Nb3InB2 (P63/mmc); r²SCAN; Fermi-level DOS projected onto Nb 4d orbitals (per eV per Nb atom): 0.67; Fermi-level DOS projected onto In 5s orbitals (per eV per In atom): 0.011; Fermi-level DOS projected onto In 5p orbitals (per eV per In atom): 0.080; Fermi-level DOS projected onto B 2p orbitals (per eV per B atom): 0.043
Nb2Mn21C6 (Fm-3m, No. 225); r²SCAN; Fermi-level DOS projected onto Nb 4d orbitals (per eV per Nb atom): 0.48; Fermi-level DOS projected onto Mn 3d orbitals (per eV per Mn atom): 0.65; Fermi-level DOS projected onto C 2p orbitals (per eV per C atom): 0.12